ordered Sr0.75Ca0.25ZrN2 (space group No. 12) / HSE06 (remark: doubtful: the cell and its end members may not have kept one structure) / energy of mixing from CaZrN2 and SrZrN2 in the Imma structure 35.87 meV/atom